evGW0 from r2SCAN predicts that rhombohedral InAlB2O6 (No. 148) has an evGW0 direct band gap of 7.49 eV.